Crystal	Symmetry	Theory	Transverse wave speed c$_{T}$ in a polycrystalline solid [km s⁻¹]	Debye temperature (elastic) [K]
monoclinic Zn3AsBr3	Pm, no. 6	PBEsol	1.651	182.8
triclinic LaY$_{5}$Sc$_{2}$O$_{12}$	P1	MACE-MPA-0 (machine-learned potential)	3.511	475.7
Pd7PtB4	Cm	MACE-MPA-0 (machine-learned potential)	2.180	310.6
orthorhombic Nb$_{2}$VMn$_{3}$Al$_{6}$	Imm2	PBEsol	3.249	456.6
orthorhombic ordered In$_{0.25}$Ga$_{0.75}$Sb	Pmm2	SevenNet-0 (machine-learned potential)	1.643	173.5
orthorhombic In$_{2}$SnO$_{5}$	Cmcm	PBEsol	2.841	392.6
monoclinic Y4AlGaSi4	C2/m, monoclinic	PET-OMAD-S (machine-learned potential)	3.346	408.2
CdHgSeS	Cc	MACE-MPA-0+D3(BJ) (machine-learned potential)	1.343	149.9